Simulation summary

rutile TaO2 [P42/mnm], +1% biaxial strain in the (001) plane, other dimensions held by PET-MAD-S 1.6 (machine-learned potential) -> total energy per atom referenced to zero strain 3.779 meV/atom, mean in-plane stress σ∥ (positive = tensile) 5.028 GPa
ordered Sc0.5Ga0.5N [R-3m, rhombohedral] by DFT-PBEsol -> energy relative to the P4/mmm ordering -59.30 meV/atom
GeSiCSn [R3m], -2% biaxial strain in the (0001) plane by PET-OMat-S (machine-learned potential) -> total energy per atom referenced to zero strain 10.05 meV/atom, mean in-plane stress σ∥ (positive = tensile) -4.321 GPa
Au2CuSn3 [C2/m, monoclinic], under biaxial strain of +1.5% in the (001) plane by DFT-PBE -> lattice parameter along the a axis 13.45 angstrom, b 4.422 angstrom, lattice constant c 9.139 angstrom, calculated density 9.949 g/cm3, mean distance to the closest neighbouring atom 2.748 angstrom, smallest first-neighbour distance of gold 2.662 angstrom
AlTaO4 (aluminium tantalate) [Cmc2_1, orthorhombic], shear strain of +4.5% between the [001] and [010] directions by DFT-PBEsol -> total energy per atom referenced to zero strain 7.389 meV/atom, shearing stress (τ) 4.411 GPa
ordered W0.75Mo0.25Se2 [Pmm2, orthorhombic], under biaxial strain of -2% in the (010) plane by PBE+D3(BJ) -> mean atomic volume 19.1 Å3/atom
InLiO [P4/mmm, tetragonal] by DFT-PBE -> mean atomic volume 14.1 Å3/atom
AuCo2Sn [P-6m2, hexagonal], ferromagnetic (0001) sheets with alternating magnetization by DFT-PBE -> net spin moment 0.00 μ_B/atom
Bi4Te3SSe2 [Pm, monoclinic] by PBE+D3(BJ) -> lattice parameter along the a axis 7.359 angstrom, b 4.249 angstrom, lattice constant c 10.06 angstrom, calculated density 7.677 g/cm3, mean distance to the closest neighbouring atom 2.917 angstrom, lattice angle β of the conventional cell 104.3 degrees
ZnGeN2 (zinc germanium nitride) [P3m1, trigonal] by DFT-r2SCAN (remark: doubtful: it includes the strain energy of another functional's geometry) -> structural energy difference relative to the P21/c form 127.8 meV/atom
In3GaSe3S, freestanding sheet, biaxial in-plane strain ε = +0.75% by PET-OMAD-S (machine-learned potential) -> minimum optical phonon frequency ω_min at the Γ point (imaginary modes negative) 37.83 cm-1
corundum-type Mg4Ta2O9 by optB88-vdW -> calculated minimum direct energy gap 4.359 eV
Ta2NbCo9 [P4/mmm] by DFT-PBEsol -> formation energy -0.25 eV per atom
ordered Sn0.125Si0.875 [P-43m, cubic], [110] axis strained uniaxially by +1.5% by GW (G₀W₀@PBE) -> calculated minimum direct energy gap 0.570 eV
CdZn2O3 [Imm2, orthorhombic], under biaxial strain of +1.5% in the (100) plane by DFT-PBE -> longest center-to-vertex distance in the Zn coordination polyhedron 2.025 angstrom, strain perpendicular to the (100) plane -1.442 %
Mn2Fe2PtNi3 [Amm2, orthorhombic] by PET-OMat-S (machine-learned potential) -> bulk elastic modulus 138 GPa
Pd2AuBi [Fm-3m, cubic] by DFT-PBE -> mean atomic volume 18.7 Å3/atom
zinc-blende gallium antimonide [F-43m, cubic], [110] axis strained uniaxially by -1.5% by DFT-PBE -> mean atomic volume 29.8 Å3/atom
NbW2MoSe8 [Pmm2, orthorhombic], [001] axis strained uniaxially by -1% by GFN1-xTB (tight binding) (remark: doubtful: the average over energy may be far from the value at the Fermi level itself, and can even change the other way) -> near-Fermi-level density of states (DOS, window half-width ≈ 0.4 eV) 0.302 states/eV per atom
HfSiC2 [R3m, rhombohedral] by PET-OMAD-S (machine-learned potential) (remark: doubtful: the cell is unstable against strain in DFT) -> G_VRH 54.03 GPa, aggregate Young's modulus Y (VRH) 146.2 GPa, C11 285.1 GPa, C12 94.36 GPa, C13 100.5 GPa, C33 334.7 GPa
RuNiCu [I4mm, tetragonal], [100] axis strained uniaxially by +1.5% by DFT-PBE -> lattice constant c 10.96 angstrom, calculated density 9.976 g/cm3, mean distance to the closest neighbouring atom 2.544 angstrom, smallest first-neighbour distance of copper 2.562 angstrom, longest center-to-vertex distance in the Cu coordination polyhedron 2.687 angstrom, average lateral strain -0.557 %
TaWN2 [P3m1, trigonal], under biaxial strain of -1.6% in the (0001) plane by DFT-PBE -> strain perpendicular to the (0001) plane 1.364 %
ZrTiWSi6 [P2, monoclinic], under biaxial strain of +1.5% in the (001) plane by DFT-PBEsol -> near-Fermi-level density of states (DOS, window half-width ≈ 0.2 eV) 0.266 states/eV per atom, total energy per atom referenced to zero strain 8.389 meV/atom, mean in-plane stress σ∥ (positive = tensile) 6.073 GPa
Si2CGe [P3m1], +1.6% biaxial strain in the (11-20) plane by PET-OMat-S (machine-learned potential) -> mean atomic volume 15.5 Å3/atom